When the N-O pair (interstitial N and O off-centre on a vacant Ir site) in Ir (space group Fm-3m) (pair at 2.36 Å in a cell of 108 lattice sites, no bridging host atoms, 3 Ir in the first shell of N, 3 in that of O) is calculated with r2SCAN meta-GGA, the displacement of O from the ideal lattice site is 1.23 Å.